First-principles data

Crystal & Case & Theory & Remark & Result \\
\hline
hydroxylated anatase TiO2(001), with 4.7 terminal OH per nm² & Ti atom (in C8H20N2Ti; bonded to 2 N, and to 2 O of the surface) of the adsorbed product of the step O-H* + O-Ti(NEt2)3* → (O)2Ti(NEt2)2* + HNEt2 (earlier: Ti(NEt2)4 binds at O-H and loses NEt2 as HNEt2), coverage 0.78 per nm² & r2SCAN ΔSCF on r2SCAN+rVV10 geometries & its lab check passed, but had no case like this; the real surface's full reconstruction is left out; the product may have lower forms; less sure for a transition metal in a compound & Ti 2p3/2 BE shift from the substrate signal -1.62 eV; initial-state component of the Ti 2p3/2 binding energy shift with respect to the substrate line -1.78 eV; final-state (screening) contribution to the Ti 2p3/2 binding energy shift from the substrate line 0.16 eV \\
anatase cell of 16 TiO$_2$ units with 1 Zn and 1 W occupying Ti positions & most stable configuration found, fully relaxed cell, orthorhombic Pmm2 & HSE06 on r2SCAN+rVV10 geometries & not checked against measurements & computed band-gap energy 3.56 eV \\
fluorinated α-Al$_2$O$_3$(0001), θ(F) = 15.3 nm⁻² & ligand transfer F* + BI3 → I* + BFI2, which hands I to a top Al atom (originally bonded to 3 O and 3 F), 1.37 nm² surface cell & r2SCAN+rVV10 & - & Bader charge of the reacting Al atom in the activated complex 2.59 e; Bader charge of the reacting F atom in the activated complex -0.91 e; Bader charge of the reacting B atom in the activated complex 0.99 e; Bader charge of the reacting I atom in the activated complex -0.44 e \\
amorphous In-Ga-Zn oxide (In:Ga:Zn = 2:3:1) & O atom (bonded to 2 In and 1 Ga; 2.72 Å from the defect) at an O vacancy (charge 0; the missing O was bonded to 2 In, 1 Ga and 1 Zn; nearest metals Zn at 1.4 Å, In at 1.8 Å, In at 2.3 Å, Ga at 2.7 Å and Ga at 3.8 Å) & HSE06 on r2SCAN geometries & such values missed their lab check; a learned potential made the glass & C_Q(¹⁷O) 4.15 MHz \\
amorphous ternary oxide containing indium and gallium in a mole ratio of 1 to 1 & Ga atom (bonded to 4 O at 1.82 to 1.88 Å), defect-free, melt-quenched sample 5 & HSE06 on r2SCAN geometries & such values missed their lab check; a learned potential made the glass & C_Q(⁷¹Ga) 35.0 MHz \\
surface Co(CH$_2$CHCH$_2$)(CO)$_3$ splitting into Co(CO)$_3$ and CH$_2$CHCH$_2$, all adsorbed, on Co/Si-terminated CoSi(100) precovered with 5.1 I per nm² & surface cell area 1.56 nm² & optB88-vdW//rev-vdW-DF2 & the same calculation in rev-vdW-DF2 missed its lab check on clean surfaces' barriers; any barrier to entering the layer is left out & E$_a$,app (from the gas-phase reactant) 0.20 eV \\
zinc-blende ZnS(110), with one H2S for each top Zn, a third of them split into SH and H & recoil ejection of H2S from the surface, kick along the outward normal to the group H2S as a whole, which has 1 S-Zn bond to the surface and whose S lies 0.76 Å below the highest atom, 1.22 nm² cell at 0 K, one trajectory after a recoil of 0.8605 eV & r2SCAN molecular dynamics & - & vertical displacement of H$_2$S at 24.99 fs 0.530 angstrom; vertical displacement of H$_2$S at 53.59 fs 1.02 angstrom; vertical displacement of H$_2$S at 90.99 fs 1.52 angstrom; vertical displacement of H$_2$S at 137.19 fs 2 angstrom; vertical displacement of H$_2$S at 194.39 fs 2.5 angstrom \\
H-terminated Ge(100)-(2×1) with one H per dimer atom & reaction Ge-H* + Si2Cl6 → Ge-Cl* + SiH(SiCl3)Cl2 (ligand's swap with surface hydrogen; SiCl3 = trichlorosilyl), 1.28 nm² surface cell & transition-state theory on r2SCAN+rVV10 & not checked against measurements & log10 of the surface reaction rate constant in s⁻¹, starting from the adsorbed state, at 300 °C 0.8; log10 of the surface reaction rate constant in s⁻¹, starting from the adsorbed state, at 400 °C 2.6 \\
bare Ir(111) & band of the Al-Cl stretch of Cl bonded to Al and Ir (one mode per cell) at the reacting site after the step AlCl3 → AlCl2* + Cl*, 1.0 nm² cell & PBEsol & such values missed their lab check in r2SCAN+rVV10; the product may have lower forms & wave number (harmonic) 366 1/cm \\
a Si vacancy near the interface of Al2O3 on Si(001) & 3.0 Å into the Si from interface 2, the lower (001) face of Si against Al2O3, at a site bonded to 4 Si & HSE06 & one site in one model; a metastable level; includes a wider rearrangement of the stack; not converged with the cell's size; an unsure charge correction; this method missed its lab check; includes rebonding & energy level above the valence band of silicon for a vertical change of charge state from -4 to -3 1.29 eV; ΔQ = (Σ m$_i$ ΔR_i²)^½ between charge states -3 and -4 5.3 amu^½ Å \\
a free-standing (111) film of 8 cation layers cut from polar orthorhombic (Pca21) HfO2 & polar axis c, with 4 × (O replaced by 2 F) on each face per 45 Å² cell & LDA on r2SCAN+rVV10 geometries & not checked against measurements & vacuum level difference between the polar faces (positive minus negative) -1.73 eV \\
anatase TiO$_2$ (I41/amd) doped with Ce on 3.12% of the Ti sites (9.1×10²⁰ cm⁻³) & neutral dopants in a periodic supercell, undoped r2SCAN lattice parameters, without SOC & r²SCAN & not checked against measurements & number of free carriers per dopant atom in the host bands 0.00 \\